Computed values

* 4H-SiC (space group P63mc), Fe on C's site, 4H polytype, quasi-cubic (k) C site, charge +1, 1 unpaired electron, Fe relaxed off the site, like an interstitial beside a vacancy, no free-carrier scattering, 1e20 defects/cm³, averaged over directions: HSE06 (partly with r²SCAN force constants) + T-matrix and Boltzmann transport (remark: the same calculation in r2SCAN missed its lab check on dopants that give free carriers; leaves out scattering by the defect's spin or reorientation; may not be converged in the phonon mesh; from a small supercell, whose images affect the defect strongly) phonon thermal conductivity at room temperature with the defect's mass mismatch but unchanged force constants 252 W/m-K
* wurtzite BeO, N in an interstitial position (N_i), -1 charge state, 1 × 10²⁰ defects per cm³, excluding scattering by free carriers, isotropic average: r²SCAN + T-matrix and Boltzmann transport (remark: this method missed its lab check on dopants that give free carriers; the defect's scattering is probably a little low) lattice thermal conductivity at room temperature with a boundary scattering length of 20 nm 40.6 W/m-K, lattice thermal conductivity at room temperature with a boundary scattering length of 100 nm 80.6 W/m-K, lattice thermal conductivity at room temperature with a boundary scattering length of 1000 nm 123 W/m-K
* zincblende ZnSe, substitutional As on the Zn site (AsZn), q = +1, without phonon-carrier scattering: r²SCAN + T-matrix and Boltzmann transport (remark: this method missed its lab check on dopants that give free carriers; the defect's scattering is probably a little low) lattice thermal conductivity at room temperature for a defect concentration of 1 × 10¹⁷ cm⁻³ 18.2 W/m-K, κ_lat(300 K) at a defect concentration of 1×10¹⁸ cm⁻³ 18.0 W/m-K, lattice thermal conductivity at room temperature for a defect concentration of 1 × 10¹⁹ cm⁻³ 16.4 W/m-K, lattice thermal conductivity at room temperature for a defect concentration of 1 × 10²⁰ cm⁻³ 10.8 W/m-K, lattice part of the thermal conductivity at room temperature with 1 × 10²¹ defects per cm³ 4.63 W/m-K
* GaInZnO4 (space group R3m), substitutional W on the In site (WIn), ordered cell, defect charge +2, 1 unpaired e⁻, free-carrier scattering omitted, nd = 1e20 cm⁻³, isotropic average: PBEsol (partly with r²SCAN force constants) + T-matrix and Boltzmann transport (remark: the same calculation in r2SCAN missed its lab check on dopants that give free carriers; the defect's scattering is probably a little low; leaves out scattering by the defect's spin or reorientation; the change in the bonds probably reaches beyond the atoms calculated; the real, disordered material conducts heat much less well; sensitive to a small gap between the defect's levels) lattice thermal conductivity at room temperature with a boundary scattering length of 20 nm 4.46 W/m-K, lattice thermal conductivity at room temperature with a boundary scattering length of 100 nm 7.13 W/m-K, lattice thermal conductivity at room temperature with a boundary scattering length of 1000 nm 11.4 W/m-K
* zincblende ZnTe, substitutional Ga on the Zn site (GaZn), 1E20 defects/cc, defect charge +1, free-carrier scattering off: HSE06 (partly with r²SCAN force constants) + T-matrix and Boltzmann transport (remark: the same calculation in r2SCAN missed its lab check on dopants that give free carriers) phonon thermal conductivity at room temperature with the defect's mass mismatch but unchanged force constants 17.9 W/m-K
* α-Al2O3 (space group R-3c), Si in an interstitial position (Si_i), +2 charge state, 1 × 10²⁰ defects per cm³, excluding scattering by free carriers, isotropic average: PBEsol (partly with r²SCAN force constants) + T-matrix and Boltzmann transport (remark: the same calculation in r2SCAN missed its lab check on dopants that give free carriers; the defect's scattering is probably a little low) lattice thermal conductivity at room temperature with defect scattering from force-constant changes only (defect mass neglected) 24.1 W/m-K
* zinc-blende GaAs (space group F-43m), interstitial Au, charge +1, no free-carrier scattering, 1e20 defects/cm³: r²SCAN + T-matrix and Boltzmann transport (remark: this method missed its lab check on dopants that give free carriers; the defect's scattering is probably a little low) lattice thermal conductivity at room temperature with a boundary scattering length of 20 nm 5.04 W/m-K, lattice thermal conductivity at room temperature with a boundary scattering length of 100 nm 8.60 W/m-K, lattice thermal conductivity at room temperature with a boundary scattering length of 1000 nm 12.3 W/m-K
* monoclinic ZrO2 (space group P21/c), vacancy on the O sublattice, fourfold-coordinated O site, +2 charge state, free-carrier scattering neglected, directionally averaged: HSE06 (partly with r²SCAN force constants) + T-matrix and Boltzmann transport (remark: the same calculation in r2SCAN missed its lab check on dopants that give free carriers; the defect's scattering is probably a little low; the host's anharmonic force constants fit less well than usual; a lower structure may have been missed; this charge state may not be the stable one) lattice part of the thermal conductivity at room temperature with 1 × 10²¹ defects per cm³ 5.02 W/m-K
* wurtzite AlN (space group P63mc), Co in an interstitial position (Co_i), -1 charge state, 1 × 10²⁰ defects per cm³, excluding scattering by free carriers, isotropic average: HSE06 (partly with r²SCAN force constants) + T-matrix and Boltzmann transport (remark: the same calculation in r2SCAN missed its lab check on dopants that give free carriers; the defect's scattering is probably a little low; from a small supercell, whose images affect the defect strongly) lattice thermal conductivity at room temperature with defect scattering from force-constant changes only (defect mass neglected) 195 W/m-K
* zincblende InAs, substitutional Cr on the In site (CrIn), charge state +1, 2 unpaired electrons, free-carrier scattering neglected, defect concentration 1 × 10²⁰ cm⁻³: PBEsol (partly with r²SCAN force constants) + T-matrix and Boltzmann transport (remark: the same calculation in r2SCAN missed its lab check on dopants that give free carriers; the defect's scattering is probably a little low; leaves out scattering by the defect's spin or reorientation; the host's gap nearly or wholly closes in this functional; sensitive to a small gap between the defect's levels) phonon thermal conductivity at room temperature with defect-induced force-constant changes but no mass difference 14.8 W/m-K